La2Fe2GeSi in P4mm, neutral Fe interstitial, 24-atom cell by MS-B86bl -> near-Fermi-level density of states (DOS, window half-width ≈ 0.4 eV) 0.788 states/eV per atom
Rb2LiAs in No. 63 by PBEsol -> compression modulus 16 GPa
TaZn3 in No. 194, (0001)-oriented surface, 15.5 Å film by r2SCAN+SOC -> work function φ 4.30 eV
CdS in No. 136, (100)-oriented surface, 10.6 Å film by r2SCAN -> specific surface energy 0.31 J/m²
Hf2ZrTiTe8, neutral Hf-site vacancy in a sheet, 36-atom cell, from the pure elements by r2SCAN -> defect formation energy 4.99 eV
TaPd3 in No. 59, (001)-oriented surface, 4.8 Å film by r2SCAN -> work function φ 4.92 eV
B2 RuSi, Pb substitutional on Ru, 25% Pb by optB88-vdW -> near-Fermi-level density of states (DOS, window half-width ≈ 0.4 eV) 0.427 states/eV per atom
Au7In6Sb2 in No. 164 by PET-OMAD-S (machine-learned potential) -> E_f -0.13 eV atom⁻¹